H interstitial in amorphous InGaZnO$_{4}$, model 2 (168 atoms/cell)
functional: r2SCAN + transition-state theory
remark: a learned potential made the glass; not checked against measurements
ratio of proton to deuteron diffusivity at 100 °C: 1.5
ratio of proton to deuteron diffusivity at 200 °C: 1.5
ratio of proton to deuteron diffusivity at 300 °C: 1.5
ratio of proton to deuteron diffusivity at 400 °C: 1.5